First-principles data

Calculations on a Zn atom (bonded to 4 O; 2.60 Å from the defect) at interstitial H (charge +1; as a hydroxyl; nearest metals Ga at 2.4 Å, Zn at 2.6 Å, Ga at 2.6 Å, Ga at 3.1 Å and Zn at 3.1 Å) in amorphous InGaZnO4 with r2SCAN (remark: such values missed their lab check; a learned potential made the glass) yield a ⁶⁷Zn C_Q of 23.0 MHz and an EFG tensor asymmetry of 0.62.